Crystal; Space group; experiment; Functional; E_form [eV per atom]
NaTa3N4 (sodium tantalum nitride); P-3m1; -; DFT-r2SCAN; -1.06
intermetallic Hf4Cu3Bi; I4/mmm; -; DFT-r2SCAN; -0.16
Ni2V8O15 (nickel vanadium oxide); C2/c; -; DFT-r2SCAN; -2.43
intermetallic HfZr2Ru2Pd2; I4/mmm; -; DFT-r2SCAN; -0.76
Sc3Ti3C4; C2/m; -; DFT-r2SCAN; -0.77
Co7Ni; P-6m2; -; DFT-r2SCAN; 0.01
Ti3Si2 (titanium silicide); P63/mmc; -; DFT-r2SCAN; -0.79
MnHf3Se7 (manganese hafnium selenide); P-3; -; r2SCAN+U; -1.42
alpha-PbO2-type SnO2; Pbcn; SnO2 (rutile, P42/mnm): formation enthalpy = -138.8 kcal/mol; r2SCAN+rVV10; -1.94
Al23S22Te14V; P1; -; r2SCAN+rVV10; -0.96
ordered CsLiSe0.5S0.5; C2/m; -; DFT-HSE06; -1.12
Ce2Cu3N6O6Sr10; Immm; -; DFT-r2SCAN; -1.79
CdGaLiMgO4; Pc; -; DFT-r2SCAN; -2.12
TaW8Sb15O48; P1; -; r2SCANh; -1.83
Ca8MgCd3As4Te6; Pm; -; r2SCAN+rVV10; -1.43
Ba3Ge2Po6; R-3c; -; DFT-HSE06; -0.98
Mo4RuOsSi2 (molybdenum ruthenium osmium silicide); P4mm; -; DFT-PBEsol; -0.13
ordered Na2Sn0.25Ge1.75O3; R3; -; DFT-r2SCAN; -1.55
BO3Sb; P21/c; -; DFT-r2SCAN; -1.95
CsAlTe2; I-42d; -; r2SCAN+rVV10; -0.94
AsCoGeNi2; Pnma; -; DFT-r2SCAN; -0.16
CoGaAl2; Cmcm; -; DFT-r2SCAN; -0.23
neodymium(III) selenide (Nd2Se3); Fddd; Nd2Se3 (I-43d): formation enthalpy = -941.4 kJ/mol, or -1.9514 eV/atom; DFT-r2SCAN; -2.16
Cs2HfSb2 (cesium hafnium antimonide); Ibam; -; r2SCAN+rVV10; -0.63